Q: What does HSE06//r2SCAN+rVV10 give for initially clean β-Si3N4(10-10) with 4.5 Cl/nm² adsorbed (1.32 nm² supercell) (remark: a rebuilt layer, which a real surface needn't reach)?
A: The ΔE_vac vs. the unmodified surface (referenced to the potential deep in the slab) is 0.16 eV.

Task: estimate the DFT (r2SCAN) result for R3m InGaZnO4 with Tl substituted for 6.25% of the Zn atoms (7.7×10²⁰ cm⁻³) (undoped r2SCAN cell shape and volume, crystal with Ga layers distinct from Zn layers, periodically placed neutral dopants) (remark: not checked against measurements).
Answer: average linear lattice strain if the cell were allowed to relax 0.339 %, Δc/c upon cell relaxation 0.621 %, relative linear expansion perpendicular to c expected on cell optimization 0.198 %, doping-induced linear strain coefficient β (ε = βN) 4.42 Å³ and theoretical change in Eg due only to the lattice strain from the dopants -0.046 eV

Task: estimate the hybrid DFT (HSE06) result for Re on Zn's site in MgZnSe2 (P-4m2) (an ordered alloy).
Answer: no-phonon line energy for electron trapping by the defect in charge state +2 2.11 eV, Franck-Condon shift dFC for capture of an electron by a center of charge +2 0.28 eV, average phonon energy ⟨ħω⟩ for electron trapping at a defect of charge +2 31 meV, Huang–Rhys factor S (lower bound, electron capture, q = +2) 8.9, classical ΔEb for nonradiative electron capture at charge +2 3.04 eV and PL peak position for radiative electron capture by the +2 charge state 1.84 eV

Task: estimate the hybrid DFT (HSE06) result for In on Hf's site next to interstitial Cu in monoclinic HfO2 (P21/c) (in its lowest form at each charge) (remark: not checked against measurements).
Answer: lowest eigenvalue of the elastic dipole tensor in charge state 0 (positive for lattice expansion) 8.6 eV, middle principal value of the elastic dipole tensor Pij at q = 0 (positive = expands the crystal) 9.7 eV and maximum eigenvalue of the elastic dipole tensor Pij for q = 0 (positive = expansive) 14.5 eV

Task: estimate the LAK on r2SCAN geometries result for MgZnO2 (Pmc2₁) with 6.25% Sb substitution for Mg (1.3×10²¹ cm⁻³) (long-range-ordered alloy, q = 0 dopant with periodic images, r2SCAN lattice of the undoped host, site point group m, no SOC) (remark: the same calculation in HSE06 missed its lab check; another form is close in energy, and other methods may prefer it; the mass is rough, as the band is strongly mixed).
Answer: m*e,opt 0.688 m_0 and ωp (unscreened) 1.63 eV

Q: What does rev-vdW-DF2 give for the reaction SiCl* → Cl* + Si* on Rh(100) (remark: not checked against measurements)?
A: The ΔE_rxn (species adsorbed separately) is -0.25 eV.

Task: estimate the transition-state theory with Eckart tunneling on ωB97M-V//ωB97X-D3(BJ) result for Cu(dmap)2 + CH3 → Cu(CH3N(CH3)CHCH(CH3)O)(dmap) + CH4 in the gas phase (dmap: 1-dimethylamino-2-propoxide) (remark: not checked against measurements).
Answer: log10 per-collision reaction probability (HPL, 100 °C) -26.0, log10 per-collision reaction probability (HPL, 200 °C) -21.5, log10 per-collision reaction probability (HPL, 300 °C) -18.5 and log10 per-collision reaction probability (HPL, 400 °C) -16.4

Q: What does r2SCAN on RPBE geometries give for substitutional Sn on the Ni site at the 1/2⟨110⟩ edge dislocation in Ni (Fm-3m) (1/2⟨110⟩(111) slip system, dislocation line along ⟨112⟩, one defect every 8.7 Å along the dislocation) (remark: this method missed its lab check)?
A: The defect–dislocation interaction energy, with attraction counted as positive is 0.70 eV.

Q: What does r2SCAN+rVV10 give for the antipolar Pbca phase of ZrO2 with La substituted on 6.25% of the cation sites and 1.56% of the O sites vacant for charge compensation (lattice-matched to the polar phase's (111) plane under +2% biaxial strain, own minimum-energy orientation, cation disorder from a single Zr30La2O63 SQS) (remark: not checked against measurements)?
A: The pseudocubic short-axis length is 5.108 Å, the middle pseudocubic lattice parameter is 5.161 Å and the max(apc, bpc, cpc) is 5.327 Å.

Q: What does hybrid DFT (HSE06) give for an O vacancy holding one H (charge 0; as H on metal; the missing O was bonded to 3 Ga; nearest metals Ga at 1.7 Å, Ga at 1.9 Å, Ga at 2.2 Å, In at 3.1 Å and Ga at 3.4 Å) in amorphous indium gallium oxide with an atomic In:Ga ratio of 1:5 (remark: not checked against measurements; a learned potential made the glass)?
A: The excess energy over the mean of the next higher and next lower charge states (positive means never the ground state) is 1.10 eV.

Q: What does HSE06 on r2SCAN geometries give for the nearest metal to an H on metal at an O vacancy holding one H (charge +1) in amorphous In-Ga-Zn oxide (In:Ga:Zn = 1:3:6) (remark: such values missed their lab check; a learned potential made the glass; some sites include a lasting rearrangement of the glass)?
A: The max abs(C_Q) of ⁷¹Ga for 13 sites with Ga as that atom is 28.8 MHz and the std. dev. (1σ) of abs(C_Q) for ⁷¹Ga over 13 sites where the atom is Ga is 6.8 MHz.

Q: What does harmonic transition-state theory on rev-vdW-DF2 give for the elementary step Si3H8* → SiH3SiHSiH3* + H* on the F-precovered (5.1 per nm²) Si-terminated IrSi(011) surface, axes b < a < c (supercell area of 1.57 nm²) (remark: this method missed its lab check on clean surfaces' barriers; a bond is so stretched that an adsorbate may be little more than its pieces; an adsorbed state may be short-lived; the saddle is mainly another motion than the bond's breaking)?
A: The common logarithm of the rate constant of the back reaction in s⁻¹ per site, at 300 °C and unit coverages is -3.2.

Task: estimate the r2SCAN on a learned potential's geometries result for an extra N atom in amorphous Mo2C (mean over cells) (remark: a learned potential made the glass).
Answer: mean jump distance along the easiest infinite diffusion path 1.3 Å

Task: estimate the RPBE//rev-vdW-DF2 result for the reaction SiH3N(CH3)2* → SiH2N(CH3)2* + H* on Si-terminated CoSi2(111) precovered with 1.8 PF3 per nm² (supercell area of 1.12 nm²) (remark: the clean surface was searched harder than the layer; the clean surface's value is doubtful).
Answer: change in transition-state energy from the clean surface, with both energies relative to the gas 0.22 eV

Task: estimate the PW6B95-D3(BJ)//ωB97X-D3(BJ) result for the gas-phase reaction HfCp2Cl2 + Si(NH2)4 → Hf(NHSi(NH2)3)Cp2Cl + HCl (second reactant: a molecular model of an amino group; surface modeled: silicon nitride) (remark: not checked against measurements).
Answer: ΔH_rxn at 298 K 81.2 kJ mol⁻¹

Q: What does optB88-vdW//rev-vdW-DF2 give for CH3CH(CH3)CH3/RuAl(110) with mixed Al/Ru termination (remark: the same calculation in rev-vdW-DF2 missed its lab check on binding energies)?
A: The harmonic Gibbs free energy of adsorption at 10 Pa and 200 °C is 0.45 eV, the harmonic Gibbs free energy of adsorption at 10 Pa and 300 °C is 0.68 eV and the harmonic Gibbs free energy of adsorption at 10 Pa and 400 °C is 0.90 eV.

Q: What does HSE06 on r2SCAN geometries give for a Zn atom (with a share of the trapped electrons; neighbours O at 1.94, 2.10 and 2.41 Å; nearest metal Ga at 2.43 Å; 2.78 Å from the defect) at interstitial H (charge -1; as a hydroxyl; nearest metals In at 2.6 Å, Zn at 2.8 Å, In at 2.8 Å, In at 2.9 Å and In at 3.0 Å) in amorphous In-Ga-Zn-O (In:Ga:Zn = 3:1:1) (remark: such values missed their lab check; a learned potential made the glass; it may ionize in a larger cell; metals trap two of the electrons, and in HSE06 such forms are almost never as stable as charge +1; includes a lasting rearrangement of the glass)?
A: The ⁶⁷Zn quadrupole coupling constant (C_Q) is -31.7 MHz and the EFG asymmetry parameter η is 0.72.

Q: What does RPBE//rev-vdW-DF2 give for bond scission in SiI2* yielding SiI* + I* on Si-terminated HfSi(210) (axes chosen so that b < c < a)?
A: The activation barrier relative to the adsorbed reactant is 0.21 eV and the ETS relative to the gas-phase reactant is -1.93 eV.

Q: What does B3LYP-D4/C-PCM give for the intermediate formed in water when OH⁻ cleaves the Si-C bond of Si(OH)3-CH3 (cluster model of a low-k organosilicate) (6 further explicit waters, etchant at 1 mol/L, associative path; at this point: adduct)?
A: The distance between the central Si and the leaving C is 1.888 Å.

Task: estimate the transition-state theory with Eckart tunneling on r2SCAN-D4//ωB97X-D3(BJ) result for the gas-phase oxidative-addition pathway from IrH(CO)3 + CH3OH to IrH2(CH3O)(CO)3 (remark: the same calculation in ωB97M-V missed its lab check on rates; may be far slower at low pressure).
Answer: log10 of the bimolecular rate constant in cm³/(molecule·s) at 100 °C (high-pressure limit) -29.2, log10 of the bimolecular rate constant in cm³/(molecule·s) at 200 °C (high-pressure limit) -26.2, log10 of the bimolecular rate constant in cm³/(molecule·s) at 300 °C (high-pressure limit) -24.2 and log10 of the bimolecular rate constant in cm³/(molecule·s) at 400 °C (high-pressure limit) -22.7

Q: What does r2SCAN ΔSCF on r2SCAN+rVV10 geometries give for a surface Ti atom (bonded to 5 O, and to F of the adsorbate; 0.7 Å below the adsorbate-free surface's top heavy atom; one of 2 alike) beside intact adsorbed MoF6 on bare TiO2 anatase (101) surface (adsorbed at an areal density of 0.86/nm²) (remark: its lab check passed, but had no case like this; at best metastable, as a reacted form is lower; less sure for a transition metal in a compound)?
A: The EB(Ti 2p3/2) − EB(substrate Ti 2p3/2) is 0.02 eV, the Ti 2p3/2 core-level shift excluding final-state screening, relative to the same line of the substrate is -0.19 eV and the core-hole screening contribution to the Ti 2p3/2 BE shift relative to the substrate signal is 0.21 eV.

Task: estimate the DFT (r2SCAN) result for a periodically ordered alloy containing 1 Ag_W per 16 W lattice sites in W (Im-3m) (uncharged W15Ag ordered cell, symmetry Pm-3m, pulled along [100] under uniaxial stress).
Answer: length of the most stretched W–W bond at 12.5% tensile strain 3.683 Å, length of the most stretched W–W bond at 15% tensile strain 3.774 Å, length of the most stretched W–W bond at 16.3% tensile strain 3.814 Å, length of the most stretched W–W bond at 17.5% tensile strain 3.856 Å, length of the most stretched W–W bond at 18.1% tensile strain 3.856 Å and length of the most stretched W–W bond at 18.8% tensile strain 3.860 Å

Q: What does r2SCAN on HSE06 geometries give for the boron-nitrogen pair (B_Al–N_i) in 2H-AlN (charge +2, spin 1/2, about Cs symmetry, nucleus: N with 2 N at 1.40 to 1.41 Å and 1 B at 1.45 Å, part of the defect and with the most spin) (remark: in a test radical the isotropic part was over 25% off the all-electron value)?
A: The a_iso(¹⁴N) is 52.7 MHz and the dipolar hyperfine coupling T of ¹⁴N (A∥ = A_iso + 2T) is 34.9 MHz.

Q: What does r2SCAN+rVV10//rev-vdW-DF2 give for the reaction Ni(EtCp)2* → Ni(EtCp)* + (EtCp)* on Ni/Si-terminated NiSi(111) precovered with 2.6 Si per nm² (supercell area of 1.54 nm²) (remark: the same calculation in rev-vdW-DF2 missed its lab check on clean surfaces' barriers; DFT didn't follow the whole path; the clean surface's value is doubtful)?
A: The change in transition-state energy from the clean surface, with both energies relative to the gas is 1.14 eV.